Mg4S2SeTe [P3m1, trigonal] / PET-MAD-S 1.6 (machine-learned potential) / energy of formation: -1.4 eV/atom
Al4GeO8 [C2/m] / DFT (LDA) / energy of formation: -3.0 eV/atom
CdI2-type platinum diselenide, -1.2% uniaxial strain along [1-100] / DFT (LDA) / density of states within about 0.2 eV of the Fermi level: 0.249 states/eV per atom / energy relative to the unstrained cell: 1.049 meV/atom / uniaxial stress, positive in tension: -1.394 GPa
Si4C3Ge [P63mc, hexagonal], -4.5% uniaxial strain along [0001] / PET-OMat-S (machine-learned potential) / energy relative to the unstrained cell: 32.95 meV/atom / uniaxial stress, positive in tension: -18.67 GPa
PdNi3GeSi3 [Pm] / PET-OMat-S (machine-learned potential) / shear modulus (Hill average): 57.20 GPa / Young's modulus (Hill average): 151.9 GPa / Poisson's ratio (Hill average): 0.328 / longitudinal speed of sound in a polycrystal: 5.703 km/s / transverse speed of sound in a polycrystal: 2.885 km/s / elastic Debye temperature: 406.7 K
Hf3Si3N8 [Pm, monoclinic] / PET-MAD-S 1.6 (machine-learned potential) / energy of formation: -1.4 eV/atom
Na2LaYO4 [C2/m, monoclinic] / DFT (r2SCAN) / volume: 15 Å³/atom
PbSnS2, sheet, +0.75% biaxial strain in its plane / RPBE / hole mass (harmonic mean over directions): 0.397 m_e